Calculated properties

rev-vdW-DF2 gives a Cd dopant on a Hf site (Cd_Hf) in δ-hafnium mononitride (12.5% Cd doping) a density of states N(E) averaged over approximately EF ± 0.4 eV of 0.275 states/eV per atom.
rev-vdW-DF2 gives Ti2Ta in #191 a density of states N(E) averaged over approximately EF ± 0.2 eV of 1.348 states/eV per atom and a mean Fermi velocity ⟨vF⟩ of 2.767 10⁵ m/s.
PBEsol0 predicts that a Hg dopant on a Cd site (Hg_Cd) (site 5 of 5) in ordered Cd0.625Zn0.375S0.75Te0.25 in #160 (1/15 substitution) has a calculated maximum gap around the Fermi energy of 0.859 eV and a calculated gap between the highest occupied and lowest unoccupied levels of 0.859 eV.
EV93 gives an As dopant on an O site (As_O) (3-fold site) in orthorhombic lanthanum indate in #62 (1/24 substitution) a total spin magnetic moment of the cell of 0.995 μB and a maximum local spin moment of 0.346 μB.
PBEsol+D3(BJ) predicts that Ca2MgS3(11-20) surface in #164 (t_film = 9.7 Å) (remark: doubtful: it includes the strain energy of another functional's geometry) has a surface energy per unit area of 1.27 J/m^2.
r2SCAN gives a neutral vacant F site (Va_F) in a sheet of copper(III) fluoride (simulation box of 32 atoms) (remark: doubtful: two programs disagree under PBEsol) a total spin magnetic moment of the cell of 15 μB and a maximum local spin moment of 1.205 μB.
PBEsol predicts that ordered Mg0.4Cd0.6S0.8Te0.2 in #160 has an electron band mass of 0.15 m_0.
BEEF-vdW predicts that SrPt2ZnGe(100) surface in #119 (t_film = 10.8 Å) has a density of states N(E) averaged over approximately EF ± 0.2 eV of 0.463 states/eV per atom.
PET-OMat-S (machine-learned potential) predicts that a neutral vacant In site (Va_In) in ordered In0.5Ga0.5F3 in #163 (48-atom supercell, referenced to the pure elements) has a defect formation energy of 12.70 eV.
HSE06 predicts that a neutral vacant O site (Va_O) in LiTiNO in #59 (32-atom supercell, referenced to the pure elements) (remark: doubtful: it includes the strain energy of another functional's geometry) has a defect formation energy of 5.98 eV.
r2SCAN gives Fe2Pd8Sb in #12 a density of states N(E) averaged over approximately EF ± 0.4 eV of 0.568 states/eV per atom, an electron spin polarization in an energy window around EF of -43.41 % and a maximum local spin moment of 3.533 μB.
SOGGA11 gives a neutral Cu-on-Ge antisite in CuGeF6 in P-1 (32-atom cell) (remark: doubtful) a calculated maximum gap around the Fermi energy of 3.823 eV and a calculated gap between the highest occupied and lowest unoccupied levels of 0.000 eV.